orthorhombic ordered Cs0.6Li0.4Br (Imm2), neutral Br vacancy (14-fold site), 30-atom cell
functional: N12
remark: doubtful
net spin moment of the cell: 0.329 μB
largest spin moment on one atom: 0.009 μB

tetragonal Sc2NiAg (P4/mmm)
functional: DFT (PBEsol)
volume: 17 Å³ per atom

Zr3IrN (Cmcm), Hf substituting for Zr (15-fold site), 1 in 18
functional: hybrid DFT (HSE06)
substitution energy: 0.0 eV

monoclinic AuO (P2_1/c)
functional: DFT (PBEsol)
volume: 15 Å³ per atom

(001) tetragonal IrPt surface (I4_1/amd), 3.9 Å film
functional: DFT (r2SCAN)
surface energy: 2.5 J/m²

orthorhombic Nb2WMo4 (Fmm2), Ta-on-Nb substitution (next to 2 Mo, 4 Nb and 2 W), 25% Ta
functional: r2SCAN+SOC
density of states within about 0.4 eV of the Fermi level: 0.558 states/eV per atom

Pt2Ni5Ga2 (C2/m), (100) surface, 10.5 Å film
functional: OFR2
density of states within about 0.2 eV of the Fermi level: 1.334 states/eV per atom

stannite Cu2CdSnSe4, Ni-on-Sn substitution, 1 in 4
functional: DFT (PBEsol)
remark: doubtful
substitution energy: 1.2 eV

wolframite-type ScTaO4 (P2/c), Pb-on-Sc substitution, 1 in 4
functional: DFT (r2SCAN)
lattice constant a: 4.875 Å
lattice constant b: 5.751 Å
lattice constant c: 5.168 Å
mean distance from the doped site to its 6 nearest neighbours: 2.288 Å
change in volume per atom: 3.618 %

monoclinic HfSnS2Se2 (C2/m)
functional: r2SCAN+D3(BJ)
lattice constant a: 25.14 Å
lattice constant b: 3.720 Å
lattice constant c: 6.431 Å

(100) tetragonal Pd5Cu2Sb surface (I4/mmm), 6.1 Å film
functional: r2SCAN+SOC
calculated band gap: 0.0 eV

(100) tetragonal BeCd3S4 surface (I-42m), 8.4 Å film
functional: DFT (PBEsol)
electron affinity: 5.4 eV

CaLa2Ni4Ga2 (C2/m), (010) surface, 6.2 Å film
functional: DFT (PBEsol)
work function: 3.2 eV

cubic Mg3Ni2Ga (Fd-3m), Zn-on-Ga substitution, 1 in 4
functional: hybrid DFT (HSE06)
density of states within about 0.4 eV of the Fermi level: 0.347 states/eV per atom

Hf3Zr2S6Te4 (P1), neutral S vacancy (site 4 of 6), 30-atom cell
functional: BEEF-vdW
density of states within about 0.4 eV of the Fermi level: 0.397 states/eV per atom

(010) orthorhombic Au2Ag6Sb surface (Immm), 17.4 Å film
functional: hybrid DFT (HSE06)
calculated band gap: 0.0 eV